First-principles data

Task: estimate the r²SCAN result for hexagonal LiBaF3 (space group #194).
Answer: E_form -3.79 eV atom⁻¹

Task: estimate the HSE result for orthorhombic IrSbS (space group #29).
Answer: calculated band-gap energy 1.82 eV

Task: estimate the the learned potential PET-MAD, at its own relaxed structure and not DFT's result for rhombohedral Pt4Be3Te (space group #166).
Answer: mean atomic volume of the MLFF-optimized structure 14.19 Å³/atom, formation energy ΔE_f with structures relaxed and evaluated by a machine-learned interatomic potential -0.560 eV atom⁻¹ and energy relative to competing phases from a machine-learning potential at its own optimized geometries 140 meV atom⁻¹

Task: estimate the HSE result for tetragonal LiAgIn2Te4 (space group #82).
Answer: calculated band-gap energy 1.64 eV

Task: estimate the r²SCAN result for Li4ScRhSn2 (space group R3m).
Answer: crystallographic density D_x 5.01 g cm⁻³, E_coh 3.35 eV atom⁻¹ and N(E_F) 0.47 per eV per atom

Task: estimate the r2SCAN+U+rVV10 result for Mn2CrI6 (space group Pnnm).
Answer: formation energy with respect to competing phases 60 meV atom⁻¹

Task: estimate the r²SCAN result for Mn6GaAlC2 (space group P4/mmm).
Answer: mean atomic volume 12.5 Å³/atom

Q: What does r²SCAN give for orthorhombic Er3Ni2Ga2Si2 (space group #38) (remark: 4f moments left out)?
A: The net spin moment is 0.00 μB per atom.

Q: What does r2SCAN+U give for NiRhF7 (space group P-1)?
A: The crystallographic density D_x is 3.72 g cm⁻³ and the formation energy with respect to competing phases is 24 meV atom⁻¹.

Q: What does GGA-PBE give for tetragonal SrPdPF (space group #129)?
A: The calculated band-gap energy is 0.00 eV.

Q: What does r²SCAN give for monoclinic Th3C4N2 (space group #12)?
A: The incompressibility is 126 GPa.

Q: What does r²SCAN give for tetragonal TmPaO4 (space group #123) (remark: 4f levels left out)?
A: The calculated band-gap energy is 2.88 eV.

Q: What does r2SCAN+D4 give for orthorhombic CN2S2Cl2 (space group #67)?
A: The net spin moment is 0.00 μB per atom.

In the lab, VF4 (P21/c) shows a formation enthalpy of -335.4 kcal/mol (298 K).
Task: estimate the r2SCAN+U+rVV10 result for monoclinic VF4 (space group #14).
Answer: E_form -2.98 eV atom⁻¹

Q: What does r²SCAN give for orthorhombic FeCo2Ir5 (space group #71)?
A: The crystallographic density D_x is 17.70 g cm⁻³, the E_coh is 6.22 eV atom⁻¹ and the N(E_F) is 0.862 per eV per atom.

Q: What does r2SCAN+rVV10 give for trigonal MnBr2 (space group #164)?
A: The min(E_non-FM) − E_FM is -3 meV per magnetic atom.

Q: What does r2SCAN+U give for monoclinic CsVTcO5 (space group #11)?
A: The maximum local magnetic moment is 1.26 μB, the net magnetization is 0.00 T and the min(E_non-FM) − E_FM is -334 meV per magnetic atom.

Task: estimate the r²SCAN result for orthorhombic ThAl (space group #63).
Answer: calculated band-gap energy 0.00 eV

Task: estimate the r²SCAN result for orthorhombic Lu2NpSc2Pt5 (space group #63).
Answer: mean atomic volume 20.3 Å³/atom

Q: What does r2SCAN+rVV10 give for hexagonal CeOBr (space group #194)?
A: The net spin moment is 0.00 μB per atom.

Q: What does r2SCANh give for rhombohedral MnFeNbO6 (space group #146)?
A: The calculated minimum direct energy gap is 3.08 eV and the crystallographic density D_x is 4.94 g cm⁻³.

Task: estimate the r2SCAN+U result for KLaBiFeO6 (space group C2/c).
Answer: crystallographic density D_x 6.72 g cm⁻³ and formation energy with respect to competing phases 39 meV atom⁻¹

Q: What does GGA-PBE give for half-Heusler LiGaSi?
A: The crystallographic density D_x is 3.38 g cm⁻³, the formation energy with respect to competing phases is 14 meV atom⁻¹ and the E_coh is 3.13 eV atom⁻¹.

Task: estimate the HSE result for CoPdBr5 (space group C2/c).
Answer: calculated band-gap energy 1.74 eV

Task: estimate the GGA-PBE result for K4BeP2 (space group R-3m).
Answer: crystallographic density D_x 1.65 g cm⁻³, formation energy with respect to competing phases -73 meV atom⁻¹ and E_coh 2.42 eV atom⁻¹

Task: estimate the r2SCAN+U result for orthorhombic EuRuGa2 (space group #63).
Answer: energy of the trivalent state relative to the divalent state 0.37 eV per ion and (V_divalent − V_trivalent)/V_divalent 8.6 %

Q: What does r2SCAN+rVV10 give for trigonal PaO2Cl (space group #164)?
A: The mean atomic volume is 17.7 Å³/atom.

Task: estimate the GGA-PBE result for orthorhombic Cs3BAs2 (space group #71).
Answer: E_form -0.36 eV atom⁻¹

Task: estimate the HSE result for orthorhombic Ag2HgSI2 (space group #36).
Answer: calculated minimum direct energy gap 2.38 eV

Q: What does HSE give for hexagonal BaThF6 (space group #187)?
A: The net spin moment is 0.00 μB per atom.

Measurements on TlBiS2 (R-3m) find a band gap of 0.4 eV.
Task: estimate the HSE result for TlBiS2 (space group R-3m).
Answer: calculated band-gap energy 0.83 eV

Task: estimate the r²SCAN result for tetragonal Ta2VRe (space group #123).
Answer: E_form -0.30 eV atom⁻¹